First-principles data

* Sn2O3 (space group No. 148): HSE06 hybrid DFT net magnetic moment μ 0.00 μ_B/atom
* CdNi2MnSb2 (space group No. 122): r2SCAN meta-GGA net magnetic moment μ 0.69 μ_B/atom
* Ti32PtBa7O72 (space group No. 38): r2SCAN meta-GGA net magnetic moment μ 0.00 μ_B/atom
* Fe2N (space group No. 2): r2SCAN meta-GGA net magnetic moment μ 1.05 μ_B/atom [experiment: Fe2N (ζ, Pbcn): saturation moment per atom 0.033 μB]
* VTa2O6 (space group No. 136): r2SCANh net magnetic moment μ 0.00 μ_B/atom
* SnCuNaTeSe (space group No. 62): r2SCAN meta-GGA net magnetic moment μ 0.00 μ_B/atom
* YB6 (space group No. 221): r2SCAN meta-GGA net magnetic moment μ 0.00 μ_B/atom
* CdP8N14 (space group No. 64): r2SCAN+rVV10 net magnetic moment μ 0.00 μ_B/atom
* Co3As2O6 (space group No. 55): r2SCAN+U net magnetic moment μ 0.00 μ_B/atom
* Cd3TeSeS (space group P3m1): r2SCAN+rVV10 net magnetic moment μ 0.00 μ_B/atom
* scheelite LuNbO4 (space group I41/a): r2SCAN meta-GGA net magnetic moment μ 0.00 μ_B/atom
* Ni3Pb2S2 (space group R-3m): r2SCAN meta-GGA net magnetic moment μ 0.00 μ_B/atom
* Ti2LaNaO6 (space group No. 146): r2SCAN meta-GGA net magnetic moment μ 0.00 μ_B/atom
* As9S7 (space group No. 1): r2SCAN+rVV10 net magnetic moment μ 0.00 μ_B/atom
* Al7AuSr2 (space group No. 115): r2SCAN meta-GGA net magnetic moment μ 0.00 μ_B/atom
* Ta2Ca2O7 (space group No. 227): r2SCAN+rVV10 net magnetic moment μ 0.00 μ_B/atom
* NbNiBa2O6 (space group No. 186): r2SCAN+U net magnetic moment μ 0.10 μ_B/atom
* Cu3SeCl2 (space group No. 44): r2SCAN meta-GGA net magnetic moment μ 0.00 μ_B/atom
* ordered GeTe0.5S0.5 (space group No. 186): r2SCAN meta-GGA net magnetic moment μ 0.00 μ_B/atom
* Ga2ZnHf (space group No. 131): r2SCAN meta-GGA net magnetic moment μ 0.00 μ_B/atom
* Se16O31 (space group No. 5): r2SCAN+rVV10 net magnetic moment μ 0.00 μ_B/atom
* alpha-quartz-type GaAsO4 (space group P3121): r2SCAN meta-GGA net magnetic moment μ 0.00 μ_B/atom
* Ti8KO8N4 (space group No. 164): r2SCAN meta-GGA net magnetic moment μ 0.00 μ_B/atom
* Pt3Ir5Mo (space group No. 44): r2SCAN meta-GGA net magnetic moment μ 0.00 μ_B/atom